N dangling bond (backed by two Ga and one Al) with O in place of the N near the interface of SiO2 on the polar faces of Al0.25Ga0.75N, 1.1 Å into the Al0.25Ga0.75N from interface 2, the N face, (000-1), of Al0.25Ga0.75N against SiO2
functional: HISS
remark: one site in one model; shallow levels aren't counted
charge state stable throughout the band gap of Al₀.₂₅Ga₀.₇₅N: 0.00 e

a Ga dangling bond (backed by three N) with added OH near the interface of Al2O3 on Al0.25Ga0.75N(0001), 0.8 Å into the Al0.25Ga0.75N from interface 1, the Ga face, (0001), of Al0.25Ga0.75N against Al2O3
functional: r2SCAN
remark: one site in one model; shallow levels aren't counted; a lower structure may be missing; the passivant also bonds to other atoms
charge state stable throughout the band gap of Al₀.₂₅Ga₀.₇₅N: 0.00 e